DFT results

the reaction Ru(s) + Al(CH3)3(g) → RuAl(s) + 3/4 C(s) + 9/4 CH4(g)
functional: optB88-vdW//rev-vdW-DF2
remark: this method missed its lab check, putting depositions too far uphill
electronic reaction energy: -2.40 eV
reaction free energy with each gas at 1 bar (200 °C): -2.73 eV
reaction free energy with each gas at 1 bar (300 °C): -2.80 eV
reaction free energy with each gas at 1 bar (400 °C): -2.86 eV

the reaction Ru(C6H6)(tmm)(g) + 2 N2H4(g) → Ru(s) + C6H6(g) + 4 HCN(g) + 5 H2(g), tmm: trimethylenemethane
functional: optB88-vdW//rev-vdW-DF2
remark: this method missed its lab check, putting depositions too far uphill
electronic reaction energy: 2.69 eV
reaction free energy with each gas at 1 bar (200 °C): -3.30 eV
reaction free energy with each gas at 1 bar (300 °C): -4.27 eV
reaction free energy with each gas at 1 bar (400 °C): -5.25 eV

reaction Ir(acac)(CO)2(g) + Al(CH3)3(g) → IrAl(s) + CH3C(O)CHCCH2(g) + 2/3 CH3CCH(g) + 3 CO(g) + 11/3 H2(g), acac: acetylacetonate
functional: rev-vdW-DF2
remark: this method missed its lab check, putting depositions too far uphill
electronic reaction energy: 5.15 eV
reaction free energy with each gas at 1 bar (200 °C): 0.30 eV
reaction free energy with each gas at 1 bar (300 °C): -0.52 eV
reaction free energy with each gas at 1 bar (400 °C): -1.34 eV

reaction W(s) + WCl6(g) → 2 WCl3(s)
functional: r2SCAN+rVV10//rev-vdW-DF2
remark: this method missed its lab check, putting depositions too far uphill
electronic reaction energy: -1.44 eV
reaction free energy with each gas at 1 bar (200 °C): -0.48 eV
reaction free energy with each gas at 1 bar (300 °C): -0.29 eV
reaction free energy with each gas at 1 bar (400 °C): -0.11 eV